Computed values

CuInSiTe4 [I-4]
functional: r2SCAN and r2SCAN+rVV10
refractive indices for light polarised (across c): 3.124
refractive indices for light polarised (along c): 3.126

tetragonal P4SiSnZn2 [I-4]
functional: r2SCAN meta-GGA
refractive indices for light polarised (across c): 3.154
refractive indices for light polarised (along c): 3.166

tetragonal BeCdS2 [I-42d]
functional: r2SCAN meta-GGA
refractive indices for light polarised (across c): 2.345
refractive indices for light polarised (along c): 2.260

orthorhombic AgCuIn2S8Sn2 [Imm2]
functional: r2SCAN meta-GGA
refractive indices for light polarised (along a): 2.853
refractive indices for light polarised (along b): 2.870
refractive indices for light polarised (along c): 2.881

triclinic BBaF6In [P1]
functional: r2SCAN meta-GGA
refractive indices for light polarised (at θ = 52° from z and φ = −67° from x): 1.590
refractive indices for light polarised (at θ = 50° from z and φ = 64° from x): 1.597
refractive indices for light polarised (at θ = 63° from z and φ = 179° from x): 1.615

rhombohedral Ag3NO3Se [R3c]
functional: r2SCAN meta-GGA
refractive indices for light polarised (across c): 2.256
refractive indices for light polarised (along c): 2.280

orthorhombic Cl4K2Zn [Pna21]
functional: r2SCAN meta-GGA
refractive indices for light polarised (along a): 1.602
refractive indices for light polarised (along b): 1.574
refractive indices for light polarised (along c): 1.592

orthorhombic Ga2P2Rb2S9 [Pmn21]
functional: r2SCAN meta-GGA
refractive indices for light polarised (along a): 1.994
refractive indices for light polarised (along b): 1.957
refractive indices for light polarised (along c): 1.985